Computed values

According to HSE06, a vacancy–vacancy defect pair (VGa–VO) in monoclinic gallium sesquioxide (lowest-energy configuration for each charge state) (remark: not checked against measurements) has a ΔV_rel (q = -1, E_F = E_V) of -0.9 Å^3, a relaxation volume ΔV_rel of the -1 charge state, Fermi energy at the conduction band edge of -8.3 Å^3, a linear strain dependence of the formation energy under in-plane biaxial tension on (001), defect charge -1, Fermi level pinned at the valence band edge of 147 meV/% and a ∂E_form/∂ε for [100] uniaxial loading with free lateral relaxation, tensile strain positive, charge -1, Fermi energy at the VBM of -34 meV/%. According to r²SCAN+rVV10, hydroxyl-terminated anatase TiO2(001) (4.7 μ1-OH nm⁻²) after HF adsorption at 3.1 nm⁻² (surface unit cell of 1.28 nm²) has a slab VBM vs. vacuum of -7.68 eV and an E_LUMO − E_vac of the slab of -5.02 eV. According to r²SCAN+rVV10, a surface Mo atom (bonded to O and 10 Mo, and to N of the adsorbate; 1.2 Å below the adsorbate-free surface's top heavy atom; one of 2 alike) beside intact adsorbed N2O on (110) surface of molybdenum with a 2×1 superstructure of oxygen in threefold hollows at half-monolayer coverage (at a coverage of 0.89/nm²) (remark: at best metastable, as a reacted form is lower) has a molybdenum–oxygen bond length of 2.04 Å, a smallest bonded Mo–Mo distance of 2.54 Å, a d_max(Mo–Mo) of 3.50 Å and a r(Mo_surf–N_ads) of 2.05 Å. According to LAK on r²SCAN geometries, an O atom (bonded to 2 In and 1 Ga; 3.38 Å from the defect) at an O vacancy (charge +2; the missing O was bonded to 1 In and 2 Ga; nearest metals In at 1.8 Å, Ga at 1.9 Å, Ga at 2.2 Å, Ga at 3.5 Å and Zn at 3.7 Å) in amorphous In-Ga-Zn oxide (In:Ga:Zn = 1:2:1) (remark: such values missed their lab check; a learned potential made the glass; includes a lasting rearrangement of the glass) has a ¹⁷O C_Q of 3.83 MHz. According to DD-RSH-CAM, the hydrogen interstitial (H_i) in 2H-moly disulfide (P63/mmc, #194) has a d_min(H–S), q = +1 of 1.37 Å and a d_min(H–S), q = 0 of 1.37 Å. At the DD-RSH-CAM level, P on Al's site in wurtzite AlN (P63mc) (remark: a charge may not be stable; a further charge may be stable) shows a lower end of the stable charge-state range of -4 e. At the unimolecular rate theory on PBE0-D3(BJ) level, gaseous Zr(CH3)2Cp2 (partial pressure 10 Pa in 100 Pa of N2) (remark: the same calculation in ωB97M-V missed its lab check on main-group rates; faster routes may be missing) shows a log10 of the total unimolecular decomposition rate constant in s⁻¹ at 100 °C, one-step channels of -9.4, a log10 of the total unimolecular decomposition rate constant in s⁻¹ at 200 °C, one-step channels of -4.8, a log10 of the total unimolecular decomposition rate constant in s⁻¹ at 300 °C, one-step channels of -1.8, a log10 of the total unimolecular decomposition rate constant in s⁻¹ at 400 °C, one-step channels of 0.4 and a temperature at which the total single-step unimolecular decomposition rate constant reaches 0.01 s⁻¹ of 290 °C. According to r²SCAN with HSE06 band edges, the fluorine interstitial (F_i) in ZnInGaO4 (IGZO) (R3m, #160) (remark: a lower state may be missing; a further charge may be stable) has a maximum stable charge state of 0.00 e and a lower end of the stable charge-state range of -1 e. At the PBEsol level, a single Ru adatom on Ru(0001) with a quarter monolayer of C (remark: not checked against measurements; the adatom is metastable, as it's lower once it enters or rearranges the surface; it may sink or react before it hops; the added element's arrangement is assumed) shows a hopping diffusion barrier E_hop along the lowest-barrier direction of 1.154 eV. At the HSE06 level, cobalt at the gallium position (CoGa) in alpha-gallium mononitride (charge -1, spin 3/2, about C3v symmetry, nucleus: N with 4 Ga at 1.93 to 1.96 Å, 4.92 Å from the atom with the most spin, mean of 6 alike) shows a ¹⁴N HFC principal value A_ii (lowest in magnitude) of 0.45 MHz, a nitrogen-14 hyperfine interaction tensor eigenvalue with the middle absolute value of 0.45 MHz, a largest-magnitude principal component of the nitrogen-14 hyperfine interaction of 0.74 MHz and a part of the ¹⁴N hyperfine constant a_iso due to core-electron spin polarization of -0.05 MHz. At the rev-vdW-DF2 level, Co(0001) with adsorbed CH3N(CH3)CH(O)CHN(CH3)CH3 (remark: this method missed its lab check) shows a ΔE_form (ref. CH4(g), NH3(g), H2O(g), H2(g)) of 5.32 eV. At the ωB97M-V//ωB97X-D3(BJ) level, the loss of Cl⁻ from NCl3 on gas-phase electron attachment to leave neutral NCl2 (remark: not checked against measurements) shows a thermochemical threshold E_th(0 K) of -2.11 eV.